{"compound": "L12 scandium trialuminide", "system": "cadmium on the scandium site", "method": "DFT-PBEsol", "remark": "not checked against measurements", "principal value of the isotropic elastic dipole tensor, P (positive = expansive) [eV]": 3.6}
{"compound": "fcc iridium", "space_group": "Fm-3m, cubic", "system": "substitutional ruthenium atom", "method": "RPBE", "remark": "the same calculation in PBEsol missed its lab check", "principal value of the isotropic elastic dipole tensor, P (positive = expansive) [eV]": -1.6}
{"compound": "cubic diamond (carbon)", "system": "substitutional cadmium atom, energetically preferred configuration in each charge state", "method": "DFT-HSE06", "isotropic elastic dipole in charge state +1 with the Fermi level at the VBM (positive for lattice expansion) [eV]": 43.0}
{"compound": "face-centered cubic elemental rhodium", "system": "substitutional iridium atom", "method": "RPBE", "remark": "the same calculation in PBEsol missed its lab check", "principal value of the isotropic elastic dipole tensor, P (positive = expansive) [eV]": 0.4}
{"compound": "CaF2-type nickel disilicide", "system": "cadmium on the nickel site", "method": "DFT-r2SCAN", "remark": "not checked against measurements", "principal value of the isotropic elastic dipole tensor, P (positive = expansive) [eV]": 23.0}
{"compound": "body-centered cubic molybdenum", "system": "substitutional zinc atom", "method": "DFT-PBEsol", "remark": "this method missed its lab check", "principal value of the isotropic elastic dipole tensor, P (positive = expansive) [eV]": -3.0}
{"compound": "zinc-blende gallium monoarsenide", "space_group": "F-43m, cubic", "system": "lanthanum interstitial, at the lowest point of the migration energy curve", "method": "DFT-HSE06", "remark": "the same calculation in r2SCAN missed its lab check", "isotropic elastic dipole in charge state +3 with the Fermi level at the VBM (positive for lattice expansion) [eV]": 21.4}
{"compound": "fcc aluminium", "system": "substitutional cadmium atom", "method": "RPBE", "remark": "the same calculation in PBEsol missed its lab check", "principal value of the isotropic elastic dipole tensor, P (positive = expansive) [eV]": 3.7}
{"compound": "rock-salt TiC", "space_group": "Fm-3m", "system": "vacancy of Ti", "method": "DFT-PBEsol", "remark": "not checked against measurements", "principal value of the isotropic elastic dipole tensor, P (positive = expansive) [eV]": -1.6}
{"compound": "wurtzite AlN", "space_group": "P63mc", "system": "interstitial Ni, in the lowest form on its migration path", "method": "DFT-PBEsol", "remark": "not checked against measurements", "isotropic elastic dipole in charge state 0 (positive for lattice expansion) [eV]": 13.4}
{"compound": "rock-salt magnesium monoxide", "system": "copper interstitial, at the lowest point of the migration energy curve", "method": "DFT-HSE06", "remark": "not checked against measurements", "isotropic elastic dipole in charge state +1 with the Fermi level at the VBM (positive for lattice expansion) [eV]": 21.4}
{"compound": "diamond cubic elemental silicon", "space_group": "Fd-3m, cubic", "system": "copper interstitial, energetically preferred configuration in each charge state", "method": "DD-r2SCAN", "isotropic elastic dipole in charge state 0 (positive for lattice expansion) [eV]": 2.6}
{"compound": "fluorite-type cobalt disilicide", "space_group": "Fm-3m, cubic", "system": "tin on the silicon site", "method": "RPBE", "remark": "not checked against measurements", "principal value of the isotropic elastic dipole tensor, P (positive = expansive) [eV]": 11.8}
{"compound": "3C-carborundum", "space_group": "F-43m, cubic", "system": "interstitial silicon, energetically preferred configuration in each charge state", "method": "DD-r2SCAN", "remark": "not checked against measurements", "isotropic elastic dipole in charge state +4 with the Fermi level at the VBM (positive for lattice expansion) [eV]": 13.8}
{"compound": "zinc-blende gallium monophosphide", "system": "manganese on the gallium site, energetically preferred configuration in each charge state", "method": "DFT-r2SCAN", "remark": "not checked against measurements", "isotropic elastic dipole in charge state -1 with the Fermi level at the VBM (positive for lattice expansion) [eV]": 1.5}
{"compound": "osbornite (titanium(III) nitride)", "system": "copper on the titanium site", "method": "DFT-PBEsol", "remark": "not checked against measurements", "principal value of the isotropic elastic dipole tensor, P (positive = expansive) [eV]": 0.8}
{"compound": "cubic nickel (Ni)", "space_group": "Fm-3m, cubic", "system": "substitutional gallium atom", "method": "DFT-PBEsol", "remark": "the same calculation in RPBE missed its lab check", "principal value of the isotropic elastic dipole tensor, P (positive = expansive) [eV]": 3.2}
{"compound": "diamond-cubic germanium", "space_group": "Fd-3m, cubic", "system": "substitutional cobalt atom, energetically preferred configuration in each charge state", "method": "DFT-r2SCAN", "isotropic elastic dipole in charge state -2 with the Fermi level at the VBM (positive for lattice expansion) [eV]": -1.2}
{"compound": "B2 nickel monoaluminide", "system": "nickel-on-aluminum antisite", "method": "DFT-PBEsol", "remark": "not checked against measurements", "principal value of the isotropic elastic dipole tensor, P (positive = expansive) [eV]": -3.4}
{"compound": "zinc-blende Si0.5Ge0.5", "system": "phosphorus on the germanium site, ordered alloy, lowest-energy configuration for each charge state", "method": "DD-r2SCAN", "remark": "not checked against measurements", "isotropic elastic dipole in charge state +1 with the Fermi level at the VBM (positive for lattice expansion) [eV]": -2.7}
{"compound": "c-boron nitride", "system": "vanadium on the boron site, energetically preferred configuration in each charge state", "method": "DD-r2SCAN", "remark": "not checked against measurements", "isotropic elastic dipole in charge state 0 (positive for lattice expansion) [eV]": 28.1}
{"compound": "fcc metallic silver", "system": "substitutional iron atom", "method": "DFT-r2SCAN", "remark": "a doubtful electronic state; the same calculation in PBEsol missed its lab check", "principal value of the isotropic elastic dipole tensor, P (positive = expansive) [eV]": -2.2}
{"compound": "cubic elemental tantalum (Ta)", "space_group": "Im-3m, cubic", "system": "substitutional indium atom", "method": "DFT-r2SCAN", "remark": "the same calculation in PBEsol missed its lab check", "principal value of the isotropic elastic dipole tensor, P (positive = expansive) [eV]": 3.7}
{"compound": "cuprite (red copper oxide)", "system": "oxygen monovacancy, energetically preferred configuration in each charge state", "method": "DFT-HSE06", "remark": "not checked against measurements", "isotropic elastic dipole in charge state 0 (positive for lattice expansion) [eV]": -12.9}
{"compound": "bcc wolfram", "system": "substitutional iron atom", "method": "DFT-r2SCAN", "remark": "the same calculation in PBEsol missed its lab check", "principal value of the isotropic elastic dipole tensor, P (positive = expansive) [eV]": -6.0}
{"compound": "face-centered cubic cobalt metal", "system": "substitutional tantalum atom", "method": "DFT-PBEsol", "remark": "the same calculation in RPBE missed its lab check", "principal value of the isotropic elastic dipole tensor, P (positive = expansive) [eV]": 7.8}
{"compound": "zinc-blende InP", "space_group": "F-43m", "system": "Ti on In's site, in its lowest form at each charge", "method": "DFT-HSE06", "isotropic elastic dipole in charge state +1 with the Fermi level at the VBM (positive for lattice expansion) [eV]": -2.8}
{"compound": "face-centered cubic gold", "system": "substitutional gallium atom", "method": "RPBE", "remark": "the same calculation in PBEsol missed its lab check", "principal value of the isotropic elastic dipole tensor, P (positive = expansive) [eV]": -0.9}
{"compound": "fcc platinum", "system": "substitutional tin atom", "method": "RPBE", "remark": "the same calculation in PBEsol missed its lab check", "principal value of the isotropic elastic dipole tensor, P (positive = expansive) [eV]": 6.2}
{"compound": "cubic zirconium(III) nitride", "system": "silicon on the nitrogen site", "method": "DFT-PBEsol", "remark": "not checked against measurements", "principal value of the isotropic elastic dipole tensor, P (positive = expansive) [eV]": 22.7}
{"compound": "B2 ruthenium monoaluminide", "space_group": "Pm-3m, cubic", "system": "lithium on the aluminum site", "method": "RPBE", "remark": "not checked against measurements", "principal value of the isotropic elastic dipole tensor, P (positive = expansive) [eV]": -1.4}
{"compound": "Cu", "space_group": "Fm-3m", "system": "Ni on Cu's site", "method": "RPBE", "remark": "the same calculation in PBEsol missed its lab check", "principal value of the isotropic elastic dipole tensor, P (positive = expansive) [eV]": -1.2}